DFT results

Pb replacing Cu in monoclinic Cu2HgSiS2Te2 [C2] (1 of 8 replaced) was studied in AM05, where its theoretical gap between filled and empty levels equals 0.000 eV.

Within mBEEF, P replacing N (site 6 of 6) in monoclinic Sc2In3GaN6 [Cm] (1 of 24 replaced) is found to have a theoretical widest gap near the Fermi level of 1.057 eV and a theoretical gap between filled and empty levels of 1.057 eV.

Within PBEsol, tetragonal ZnGa8Al2 [P4/mmm] is found to have a density of states within about 0.4 eV of the Fermi level of 0.377 states/eV per atom.

Within HSE12, Zr3TaS8 [R-3m] is found to have a density of states within about 0.4 eV of the Fermi level of 0.248 states/eV per atom.

Within r2SCAN, the (010) surface of Pt2NiCuAl6 [Cm] (4.1 Å film) is found to have a theoretical band gap of 0.0 eV.

Cl substituting for Br (site 3 of 5) in Li4CuBr5 [R3m] (1 in 15) was studied in MACE-MPA-0+D3(BJ) (machine-learned potential), where its substitution energy equals -0.2 eV.

Within LDA, a (100)-oriented tetragonal BaAgBi surface [P4/nmm] (film thickness 7.5 Å) is found to have an electron affinity of 3.0 eV.

Within HSE06, a (001)-oriented tetragonal TiTa surface [P4/nmm] (film thickness 19.3 Å) is found to have a density of states within about 0.2 eV of the Fermi level of 1.274 states/eV per atom.

Li substituting for Pd (site 2 of 3) in Y2Pd4CuGa3 [C222] (1 in 12) was studied in PBEsol (remark: doubtful: it relaxed to a cell whose proportions differ from the given one's by over 8%), where its substitution energy equals 1.0 eV.

a (10-10)-oriented hexagonal Zr3RhGa5 surface [P-62m] (film thickness 17.2 Å) was studied in HISS, where its theoretical band gap equals 0.0 eV.

Within LDA, a (10-11)-oriented hexagonal TiNi6Ge6 surface [P6/mmm] (film thickness 11.3 Å) is found to have a work function of 4.8 eV.

Within HSEsol, the (100) surface of BeCd3Te4 [I-42m] (9.4 Å film) is found to have an electron affinity of 4.6 eV.

Within PBEsol, the (010) surface of RhNi3Si2 [Pmc21] (6.9 Å film) is found to have a theoretical band gap of 0.0 eV.

Sb substituting for S in MgHgS2 [R-3m] (1 in 14) was studied in HSE06, where its theoretical widest gap near the Fermi level equals 0.786 eV, its theoretical gap between filled and empty levels equals 0.536 eV, its net spin moment of the cell equals 1 μB and its largest spin moment on one atom equals 0.476 μB.

Within HSE06, the (110) surface of Ir3Rh5 [P4/mmm] (5.7 Å film) is found to have a theoretical band gap of 0.0 eV.

Within HSE12, the (100) surface of Cr8N [P42/mnm] (12.4 Å film) is found to have a theoretical band gap of 0.0 eV.

a (001)-oriented pyrite-type GeN2 surface (film thickness 4.7 Å) was studied in HSE06, where its theoretical band gap equals 2.3 eV.

Within HSE06, Al2B5N7 [Cm] is found to have a theoretical widest gap near the Fermi level of 3.055 eV and a theoretical gap between filled and empty levels of 3.055 eV.

Within PBEsol, rhombohedral Mn2Fe2Ni3 [R3m] is found to have a density of states within about 0.4 eV of the Fermi level of 1.469 states/eV per atom, a spin polarisation near the Fermi level of -4.48 % and a largest spin moment on one atom of 1.939 μB.

Within MACE-MPA-0 (machine-learned potential), tetragonal Fe8GaSn5Ge2 [I4/mmm] is found to have a bulk modulus of 64 GPa.

a (001)-oriented orthorhombic SrAgBi surface [Pnma] (film thickness 12.7 Å) was studied in AM05 (remark: doubtful: it includes the strain energy of another functional's geometry), where its surface energy equals 0.8 J/m².

Within HSE06, a (11-20)-oriented rhombohedral Sr2MgZn surface [R3m] (film thickness 7.1 Å) (remark: doubtful: it includes the strain energy of another functional's geometry) is found to have a surface energy of 0.5 J/m².

Within r2SCAN, a neutral Ge antisite on the Nb site (next to 9 Ge and 1 Si) in monoclinic Ti2Nb2Ge7Si [C2] (24-site supercell) is found to have a density of states within about 0.4 eV of the Fermi level of 0.360 states/eV per atom.

Within EAM (force field), hexagonal PtPd5 [P-6m2] is found to have a lowest optical phonon at the zone centre (negative if imaginary) of 35.91 cm⁻¹.

Within HSE06, orthorhombic Ti2HfIr2CoAlGa [I212121] is found to have a theoretical band gap of 0.0 eV.

Within r2SCAN, rhombohedral CsCeS2 [R-3m] is found to have a magnetic moment of 0.2 μB per atom.

Within N12, a (110)-oriented tetragonal AuCu2 surface [I4/mmm] (film thickness 10.8 Å) is found to have a density of states within about 0.2 eV of the Fermi level of 0.302 states/eV per atom.

Within r2SCAN, cubic Sr4Ag3AuBi4 [P-43m] is found to have a shear modulus (Hill average) of 18.81 GPa, a Young's modulus (Hill average) of 49.41 GPa, an energy of mixing from SrAuBi and SrAgBi in the F-43m structure of 2.007 meV/atom, a Poisson's ratio (Hill average) of 0.314, a longitudinal speed of sound in a polycrystal of 2.991 km/s and a transverse speed of sound in a polycrystal of 1.558 km/s.

a (110)-oriented full-Heusler TiFe2Si surface (film thickness 4.0 Å) was studied in PBEsol, where its largest spin moment on one atom equals 1.012 μB.

Within PBEsol, tetragonal TaNbCrRu [P4mm] is found to have a volume of 15 Å³ per atom.

orthorhombic Ag2CdGeSe2Te2 [Fmm2] was studied in r2SCAN, where its volume equals 29 Å³ per atom.

monoclinic Hf2ZrNi3PdAs4 [Cm] was studied in HSE06, where its theoretical band gap equals 0.6 eV.